BiInSb2Te6 [C2], C2 order with 58% unlike pairs by r2SCAN (remark: doubtful: it includes the strain energy of another functional's geometry) -> energy difference ΔE with respect to the Imm2 arrangement having 67% dissimilar-atom pairs 1.706 meV per atom